Calculated properties

With PBEsol, we obtain for Au on Al's site in wurtzite AlN (P63mc) (charge +1, 3 unpaired electrons) (remark: from a small supercell, whose images affect the defect strongly) an on-site force constant of Au (softest direction) of 9.8 eV/Å², an on-site force constant of Au (intermediate direction) of 10.1 eV/Å² and an on-site force constant of Au (stiffest direction) of 10.1 eV/Å².
Calculations on Au on Ga's site in wurtzite GaN (P63mc) (charge +1, 3 unpaired electrons) with r2SCAN yield an on-site force constant of Au (softest direction) of 8.4 eV/Å², an on-site force constant of Au (intermediate direction) of 8.4 eV/Å² and an on-site force constant of Au (stiffest direction) of 9.3 eV/Å².